First-principles data

At the PBEsol level, AlGaInYN4 (#6) (remark: without LO-TO splitting) shows an ω_max(Γ) of 706 cm-1. According to PBEsol, TlLiS (#156) ([0001], [1-100] shear strain component = +1.12%) has an E(ε) − E(0) of 0.042 meV per atom and a shear stress τ of 0.053 GPa. At the PBEsol level, SnGaNaS4 (#82) shows a bulk modulus B of 21 GPa. According to SCAN, BaCsSb (#129) has a computed lowest direct band-gap energy E_dir of 1.371 eV. At the r2SCAN level, BaP3 (#12) (under biaxial strain of +3% in the (100) plane, other dimensions fixed) shows a mean nearest-neighbour distance of 2.477 Å, a minimum first-shell coordination distance d_min of P of 2.195 Å and a maximum first-shell bond length around phosphorus of 2.253 Å. According to PET-OMat-S (machine-learned potential), YScIn2N4 (R3m) has a GH of 95.01 GPa, a Young's modulus E in the Hill approximation of 238.1 GPa, an elastic constant C11 of 310.3 GPa, an elastic constant C12 of 97.45 GPa, an elastic constant C13 of 80.10 GPa and an elastic constant C33 of 309.0 GPa. At the PBEsol level, ScWO4 (Cmmm) shows an E_form of -2.7 eV/atom. At the r2SCAN level, Ca2SrCl6 (P-62m) (remark: without LO-TO splitting) shows an ω_max(Γ) of 249 cm-1. According to HSE06, AlTaY (#129) has a computed band-gap energy of 0.0 eV. According to mBEEF, BeCdSe2 (Cm) (-2.25% biaxial strain in the (010) plane) has a computed band-gap energy of 2.5 eV. According to HSE06, RhIr3Mn2Ta2 (#69) (remark: doubtful: it relaxed to a cell whose proportions differ from the given one's by over 8%) has a N(E) within ~0.4 eV of EF of 0.300 states/eV per atom, a spin polarization P close to the Fermi level of -63.97 %, a highest Γ-point phonon frequency of the simulation cell of 255.6 cm-1, a maximum spin magnetic moment on a single atom of 4.127 Bohr magnetons and a ΔH_mix relative to TaMnIr2 (P4/mmm) and TaMnRh2 (P4/mmm) of -7.448 meV per atom. According to r2SCAN+D3(BJ), TiZrS4Br3Cl (#1) has a mean bond length at the Ti site for 8-fold coordination of 2.567 Å. At the PET-OMat-S (machine-learned potential) level, AuIn5S4Se4 (P-42m) shows a mean atomic volume of 28 Å³ per atom. At the HSE06 level, Sn4NiPd (#123) shows a mean atomic volume of 21 Å³ per atom. At the HSE06 level, ZnPbAsSb (Cc) shows an E_form of -0.1 eV/atom. According to r2SCAN+D3(BJ)-ATM, Sc2HfO5 (C2/c) has a mean clamped-ion dielectric constant of 4.259 and a n_avg (long-wavelength limit, mean over directions) of 2.064. According to LDA, PbNa2I4 (#65) (under biaxial strain of +2.4% in the (001) plane, other dimensions fixed) has an E(ε) − E(0) of 4.004 meV per atom and an avg. in-plane stress (+ = tension) of 0.715 GPa. At the LDA level, TaGeAs (#107) shows a θD from elastic constants of 409.9 K. At the r2SCAN level, AlGaIn3Sb5 (#160) ([0001], [1-100] shear strain component = +1.5%) shows a mean nearest-neighbour distance of 2.731 Å, a minimum first-shell coordination distance d_min of Sb of 2.658 Å and a maximum first-shell bond length around antimony of 2.841 Å. At the r2SCAN level, In4ScLuS8 (#12) ((010) biaxial strain, ε = -1%) shows a mean atomic volume of 24 Å³ per atom. At the vdW-DF2 level, Sn2Sr (#164) shows an elastic constant C33 of 39.71 GPa, an elastic constant C44 of 20.00 GPa, a νH of 0.274, a vL (polycrystal) of 3.273 km/s, an aggregate shear-wave velocity VS of 1.825 km/s and a θD from elastic constants of 181.5 K. According to PBEsol, MgZnC2N4 (R-3m) (1 + 1 superlattice) has a mean clamped-ion dielectric constant of 4.022, an average lattice thermal conductivity at 300 K of 6.319 W/m·K, a 300 K lattice thermal conductivity (LTC) transverse to the c axis of 6.491 W/m·K, a lattice thermal conductivity parallel to c (300 K) of 5.976 W/m·K, a mean phonon thermal conductivity κph at 300 K, excluding phonon-isotope scattering of 6.372 W/m·K and a n_avg (long-wavelength limit, mean over directions) of 2.006. According to SevenNet-0 (machine-learned potential), Zn2Ni6N (#123) (remark: without LO-TO splitting) has an ω_max(Γ) of 553 cm-1. According to WC, ZrCo2P2 (P-3m1) (at 4.5 GPa) has a lowest ω_opt(Γ) (< 0 if imaginary) of 174.9 cm-1. According to PET-MAD-S 1.6 (machine-learned potential), MoHf5 (#65) has an E_form of 0.0 eV/atom. At the GW (G₀W₀@HSE06) level, ordered In0.25Al0.75Sb (#215) (P = 3 GPa) shows a computed lowest direct band-gap energy E_dir of 1.592 eV. At the r2SCAN level, 4H-silicon carbide ((10-10) biaxial strain, ε = -1%) shows an E(ε) − E(0) of 3.855 meV per atom and an avg. in-plane stress (+ = tension) of -5.982 GPa. According to r2SCAN, Sn2Ag2Ba (#139) (under biaxial strain of +1.5% in the (100) plane, other dimensions fixed) has a lowest ω_opt(Γ) (< 0 if imaginary) of 12.09 cm-1. According to AM05, Ag2PtCuAl2 (C2) has an E_form of -0.3 eV/atom. According to PET-OMat-S (machine-learned potential), Ni2CoFe3Ge2 (#69) has a mean atomic volume of 12 Å³ per atom. At the r2SCAN level, Ag2PdNiO4 (#10) shows a crystallographic density Dx of 7.365 g/cc, a mean nearest-neighbour distance of 1.981 Å, a lattice parameter along the a axis of 6.121 Å, a lattice parameter b of 2.875 Å, a unit-cell parameter c of 6.306 Å and a cell angle beta (conventional cell) of 115.4 deg. According to HSE06, AuAg5Ti2 (#65) has a total magnetic moment per atom of 0.4 μB per atom.